Computed values

Crystal & Space group & Functional & Total magnetic moment per atom [μ_B/atom] \\
\hline
tetragonal AlAg5Rh2Si2 & P4/mmm & r2SCAN & 0.00 \\